Computed values

compound & system & functional & remark & areal density of Ga(film)–N(electrode) contacts [per nm²] & shortest Ga(film)–N(electrode) distance [Å] & mean separation of film Ga and electrode N atoms in contact across the interface [Å] & areal density of Sc(film)–N(electrode) contacts [per nm²] & shortest Sc(film)–N(electrode) distance [Å] & mean separation of film Sc and electrode N atoms in contact across the interface [Å] \\
\hline
a shorted capacitor of wurtzite Ga0.67Sc0.33N (0001) between N-ended TaN(111) electrodes & 8 cation planes thick, ordered alloy with zigzag chains of the rarer cation, rock-salt TaN strained to fit the film, abrupt single-domain model, at the interface that the polarization points toward & r²SCAN+rVV10 & not checked against measurements; the electrode is strained by up to 6.5%; an electrode reconstructed & 7.0 & 1.96 & 1.97 & 3.5 & 2.10 & 2.10 \\
wurtzite Ga$_{0.67}$Sc$_{0.33}$N(0001) capacitor with N-terminated WN(0001) electrodes under short-circuit boundary conditions & 8 cation planes thick, ordered alloy with zigzag chains of the rarer cation, NiAs-type WN strained to fit the film, abrupt single-domain model, at the interface that the polarization points toward & r²SCAN+rVV10 & not checked against measurements; an electrode reconstructed & 3.5 & 2.00 & 2.00 & 10.6 & 2.35 & 2.36 \\